Simulation summary

With PBEsol on HSE06 geometries, we obtain for a defect pair of the H interstitial and a Si vacancy defect in 3C-SiC in F-43m, #216 (3C polytype, charge 0, spin 3/2, about C3v symmetry, nucleus: C with 3 Si at 1.85 Å, with the most spin, mean of 3 alike) (remark: a state with opposed spins is lower; not HSE06's ground state) a ¹³C isotropic hyperfine parameter a_iso of 26.3 MHz, an anisotropic ¹³C HFC A_aniso (A∥ = A_iso + 2A_aniso) of 18.8 MHz and an integrated spin magnetization in the atom's Voronoi volume of 0.651 electrons.